Computed values

Q: What does r2SCAN+rVV10 with PBEsol's Born charges and ε∞ give for rutile-structured TiO₂ with 1 gallium substituted for titanium and 1 interstitially incorporated lithium per 16 formula units (lowest-energy ordering found, stress-free Cm structure, ideal rutile setting with a ≤ b, clamped single-domain response at 0 K) (remark: this method missed its lab check; the rutile cell can't hold a distortion that may lower it; undoped rutile TiO2 comes out much too soft)?
A: The minimum eigenvalue of the total (electronic + ionic) dielectric tensor is 82.0, the principal static dielectric constant ε_2 (ε_1 ≤ ε_2 ≤ ε_3) is 98.2 and the static relative permittivity ε_r (maximum principal value) is 139.

Q: What does HSE06 give for a threefold-coordinated Ge atom with one dangling bond and three O neighbours, near the interface between GeO₂ and Ge(001) (3.7 Å into the amorphous GeO2 from interface 2, total charge 0, reaction: Ge-H + NH3 → Ge-NH2 + H2) (remark: one path at one site in one model; the bonds that change differ from those named; the products have a lower arrangement; not checked against measurements)?
A: The energy of the final state with respect to the neutral passivated site alone and a free NH₃ molecule is 0.65 eV.

Task: estimate the HSE06 on r2SCAN geometries result for a Ga atom (bonded to 4 O at 1.81 to 1.92 Å) in non-crystalline Ga-Zn oxide of metal composition Ga:Zn = 1:2 (pristine, quenched model 7) (remark: such values missed their lab check; a learned potential made the glass).
Answer: nuclear quadrupole coupling constant C_Q of ⁷¹Ga -18.5 MHz

Task: estimate the RPBE on rescaled r2SCAN geometries result for an isolated [100] nanowire with a diameter of 2.04 nm, made of cubic Ta [Im-3m] (60 atoms per period) (remark: not checked against measurements).
Answer: energy ΔE above the bulk crystalline phase (T = 0 K) 0.533 eV atom⁻¹ and excess energy per unit nominal surface area at 0 K 2.36 J m-2

Task: estimate the rev-vdW-DF2 result for an ordered monolayer of the carboxylic acid C13H26O2 (R-COOH → RCOO* + H*, R = dodecyl, H* on a surface anion) on bare RuO2(110) (5.1 molecules per nm², 2 per cell) (remark: r2SCAN+rVV10's magnetism here may be an artefact; not every molecule is bonded to the surface; protons moved, so the layer isn't quite the equation's product; without spin, though the layer may be magnetic).
Answer: no. of gauche bonds in tails 0 per cell, average number of bonds to the surface 1 per molecule and average O(molecule)–Ru(surface) bond distance 2.08 Å

Q: What does PBEsol give for the Ni_3 cluster on α-cristobalite SiO₂(101) (2.4 OSiMe3/nm², 2.4 OH/nm²) (minimum-energy configuration found, non-reacted with the surface) (remark: the same calculation in r2SCAN+rVV10 missed its lab check; may include a change of the surface itself; an atom lies within the surface; rests on an intact structure that is metastable against reacting with the surface)?
A: The energy gain per atom on clustering of isolated adatoms (positive if clustering is favourable) is 0.49 eV and the energy cost of splitting off one atom as an isolated adatom is 1.78 eV.

Task: estimate the LAK on r2SCAN geometries result for an O atom (bonded to 2 In and 1 Zn; 3.59 Å from the defect) at interstitial H (charge -1; as H on metal; nearest metals Zn at 1.7 Å, Zn at 1.8 Å, In at 3.0 Å, Ga at 3.0 Å and In at 3.2 Å) in amorphous phase of In-Ga-Zn-O with 2:1:2 cation stoichiometry (remark: such values missed their lab check; a learned potential made the glass; usually not the lowest form at this charge).
Answer: electric quadrupole coupling constant C_Q of the O-17 nucleus 5.38 MHz

Task: estimate the HSE06 ΔSCF result for a C atom (bonded to 1 C at 1.57 Å and 3 Si at 1.91 to 1.96 Å; 1.7 Å from the defect's centre; 5.2 Å into the 4H-SiC from the interface) at a Si vacancy (charge +1; spin moment 1 μB; 5.3 Å into the 4H-SiC from the interface) in a stack of SiO₂ on (11-20)-oriented SiC (4H polytype) (remark: atoms' shifts narrowly missed their lab check; one small model of the interface; the mean of any spin-split line; atoms move off their sites).
Answer: C 1s binding energy minus its average over interior sites of the 4H-SiC without the defect 1.11 eV